Computed values

Q: What does r2SCAN+SOC give for V6Mo (C2/m)?
A: The volume is 14 Å³ per atom.

Q: What does PET-OMat-S (machine-learned potential) give for Au5Cu4Ga2 (C2/m)?
A: The volume is 15 Å³ per atom.

Task: estimate the HSE06 result for Ac$_4$Cu$_4$O$_4$Se$_3$S (I4mm).
Answer: volume 19 Å³ per atom

Q: What does HSE06 give for Cd$_4$ZnS$_5$ (Imm2)?
A: The volume is 24 Å³ per atom.

Task: estimate the PBEsol result for MgAg3In3 (R-3).
Answer: volume 22 Å³ per atom

Task: estimate the PBEsol result for Na4LiI5 (Immm).
Answer: volume 31 Å³ per atom

Task: estimate the r2SCAN result for Sc$_2$SiSe (Cmcm).
Answer: volume 19 Å³ per atom

Q: What does PBEsol give for Y5RuCu4 (P4/mmm)?
A: The volume is 20 Å³ per atom.

Q: What does PET-OMat-S (machine-learned potential) give for Mg$_2$Ge$_2$PSbAs$_2$ (C2)?
A: The volume is 26 Å³ per atom.

Q: What does PBEsol give for NbMo (P4/nmm)?
A: The volume is 16 Å³ per atom.

Task: estimate the r2SCAN result for Zn$_3$CdS$_4$ (Pm).
Answer: volume 21 Å³ per atom

Task: estimate the r2SCAN+SOC result for Ti$_2$MoAl (P4/mmm).
Answer: volume 16 Å³ per atom